Computed values

Compound & Space group & Method & Result \\
\hline
La$_{2}$Pd$_{4}$Sn$_{3}$ & Cmce & r2SCAN & DOS at the Fermi level (SOC included) 0.36 per eV per atom \\
MgNiPtGa & I$\bar{4}$m2 & r2SCAN & DOS at the Fermi level (SOC included) 0.29 per eV per atom \\
Mn2WSi & Fm-3m & r2SCAN & DOS at the Fermi level (SOC included) 0.23 per eV per atom; cohesive energy per atom with spin-orbit coupling (SOC) 4.80 eV/atom \\
Ca$_{3}$Pd$_{9}$AuB$_{2}$ & P$\bar{3}$m1 & r2SCAN & DOS at the Fermi level (SOC included) 0.28 per eV per atom \\
Ca$_{2}$Pt$_{3}$Cu & R$\bar{3}$m & r2SCAN & DOS at the Fermi level (SOC included) 0.53 per eV per atom; cohesive energy per atom with spin-orbit coupling (SOC) 4.78 eV/atom \\
ZrIrIn & P-62m & r2SCAN & DOS at the Fermi level (SOC included) 0.22 per eV per atom \\
TaPtGa & P6$_{3}$/mmc & r2SCAN & DOS at the Fermi level (SOC included) 0.63 per eV per atom \\
Cu$_{2}$GaTeSe$_{2}$ & Cc & r2SCAN & DOS at the Fermi level (SOC included) 0.44 per eV per atom \\
BaTaP & P4/nmm & r²SCAN+rVV10 & DOS at the Fermi level (SOC included) 0.32 per eV per atom \\
Ta5Rh & P4/mmm & r2SCAN & DOS at the Fermi level (SOC included) 0.79 per eV per atom; cohesive energy per atom with spin-orbit coupling (SOC) 7.35 eV/atom \\
Ce2VWN6 & P21/c & r2SCAN & DOS at the Fermi level (SOC included) 0.37 per eV per atom \\
TaRhCu$_{4}$ & F$\bar{4}$3m & r2SCAN & DOS at the Fermi level (SOC included) 0.18 per eV per atom; cohesive energy per atom with spin-orbit coupling (SOC) 4.88 eV/atom \\